Calculated properties

With r2SCAN, we obtain for C replacing Si at the (211) twin in C11b-structured WSi$_{2}$ (preferred segregation site, areal solute density 1/0.85 nm⁻²) a shortest C-W distance from the solute of 2.18 Å, a shortest C-Si distance from the solute of 2.26 Å, a Bader charge of the C solute of -1.34 e and a Voronoi volume of the C solute of 11.7 Å³.